DFT results

crystal & space group & case & method & remark & result \\
\hline
ordered HMg$_{0.5}$Hg$_{0.5}$OF & #6 & - & r²SCAN-L & - & effective mass of electrons 0.46 m₀ \\
Ba4SbAs3 & P1 & - & PBEsol & - & formation energy from the elements -1.01 eV/atom \\
TaWN$_{2}$ & #156 & - & AM05 & - & electronic DOS in a window of about ±0.4 eV centered on the Fermi energy 0.601 states/eV per atom \\
Fe2Mo & P63/mmc & (10-10) surface, 12.0 Å film & r2SCAN & doubtful & electronic DOS in a window of about ±0.2 eV centered on the Fermi energy 0.856 states/eV per atom; electron spin polarization in an energy window around E$_{F}$ -9.11 %; largest single-site spin moment (m$_{max}$) 3.251 Bohr magnetons \\
Y$_{2}$Ag$_{2}$Ga$_{3}$ & #12 & - & LDA & - & calculated energy band gap 0.00 eV \\
Cd$_{5}$Hg$_{2}$Se$_{7}$ & #1 & neutral antisite Hg on the Cd sublattice (site 3 of 5), pure-element reservoirs, 28-atom supercell & r2SCAN & - & E$_{form}$ 1.04 eV \\
Cr3Si-type trimolybdenum silicide & - & - & LDA & - & electronic DOS in a window of about ±0.4 eV centered on the Fermi energy 0.486 states/eV per atom \\
BaIrP & Cmce & - & r2SCAN & - & electronic DOS in a window of about ±0.4 eV centered on the Fermi energy 0.434 states/eV per atom \\